Computed values

R-3m GeSb2Te4(0001) on F-43m AlP(110) was studied in r2SCAN+rVV10, where its separation work equals 0.335 J/m2, its shortest nearest-neighbour distance across the interface equals 2.90 Å and its interface dipole potential step ΔV equals -0.549 eV. GeAsSe(001) (Pnna) covered by Pt(100) (Fm-3m) was studied in r2SCAN+rVV10 (remark: this method failed a lab check: work of separation), where its separation work equals 1.92 J/m2. CuInSe2(110) (I-42d) covered by SrHfO3(001) (Pnma) was studied in r2SCAN+rVV10, where its separation work equals 1.10 J/m2, its shortest nearest-neighbour distance across the interface equals 1.96 Å and its interface dipole potential step ΔV equals -1.08 eV. Within r2SCAN+rVV10, Pbcn W2C(010) on P-3m1 CaMg2Sb2(0001) (remark: this method failed a lab check: work of separation) is found to have a separation work of 2.19 J/m2.